DFT results

| formula | case | method | remark | result |
|---|---|---|---|---|
| missing Si atom close to the SiO2/Si(111) heterointerface | 3.8 Å into Si from interface 2, 4-fold Si-coordinated site | TASK | one site in one model; the defect moves or rebonds away from this site; a nearby site is lower; a lower state of another sort isn't counted; includes a wider rearrangement of the stack; the same calculation in HSE06 missed its lab check | transition level above valence band of Si (+2/0) 0.19 eV |
| Si vacancy with added 3 H near the interface of HfO2/SiO2 on Si(001) | 3.0 Å deep in Si, interface 1, top SiO2/Si(001) interface | TASK | one site in one model; the same calculation in HSE06 missed its lab check | transition level above valence band of Si (+1/0) 0.06 eV; transition level above valence band of Si (0/-1) 0.85 eV |